First-principles data

| crystal | symmetry | case | method | remark | result |
|---|---|---|---|---|---|
| Ge₂SSe | Pm, #6 | +2% biaxial strain parallel to (001) | LDA | - | strain energy E_s 5.363 meV atom⁻¹; average of the two in-plane principal stresses (tension taken as positive) 2.000 GPa |
| protoenstatite (magnesium metasilicate) | - | -4.5% biaxial strain parallel to (010) | MACE-MPA-0 (machine-learned potential) | - | strain energy E_s 33.29 meV atom⁻¹; average of the two in-plane principal stresses (tension taken as positive) -11.05 GPa |
| aluminum nitride (AlN) | - | (10-10) biaxial strain, ε_∥ = +1%, ε_⊥ = 0 | MACE-MPA-0 (machine-learned potential) | - | strain energy E_s 2.665 meV atom⁻¹; average of the two in-plane principal stresses (tension taken as positive) 3.979 GPa |
| BaAg₂O₂ | I4₁/amd, #141 | -0.5% biaxial strain parallel to (110) | PET-OMat-S (machine-learned potential) | - | strain energy E_s 0.351 meV atom⁻¹; average of the two in-plane principal stresses (tension taken as positive) -0.585 GPa |
| Cd7Sn | P4/mmm | +3% shear strain between [001] and [100] | r2SCAN | doubtful | strain energy E_s -0.993 meV atom⁻¹ |
| Ge2PBr | - | sheet, +1.2% biaxial strain in its plane | PET-OMAD-S (machine-learned potential) | - | strain energy E_s 1.457 meV atom⁻¹; average in-plane stress (tensile positive) 0.903 N/m |
| In₂PSb | R3m, #160 | -0.8% biaxial strain parallel to (11-20) | PET-OMAD-S (machine-learned potential) | - | strain energy E_s 1.079 meV atom⁻¹; average of the two in-plane principal stresses (tension taken as positive) -0.745 GPa |
| NbW₆ | C2/m, #12 | +1% biaxial strain parallel to (001) | PET-OMAD-S (machine-learned potential) | - | strain energy E_s 4.202 meV atom⁻¹; average of the two in-plane principal stresses (tension taken as positive) 4.217 GPa |